{"formula": "Cu2Al3", "sg": "P-3m1", "case": "Hf substituting for Al (11-fold site), 1 in 27", "xc": "HSE", "remark": "doubtful", "substitution energy [eV]": 0.62}
{"formula": "In₂Zr₉Sc", "sg": "P4/mmm", "case": "Cd_In defect, substitution level 1/8", "xc": "PET-OMat-S (machine-learned potential)", "substitution energy [eV]": 0.59}
{"formula": "titanium monoxide", "sg": "Pm", "case": "N_O defect (site 1 of 9), substitution level 1/18", "xc": "LDA", "remark": "doubtful: it includes the strain energy of another functional's geometry", "substitution energy [eV]": 1.59}
{"formula": "germanium(IV) sulfide", "sg": "Fdd2", "case": "Li_Ge defect (site 1 of 2), substitution level 1/12", "xc": "r²SCAN", "substitution energy [eV]": 1.99}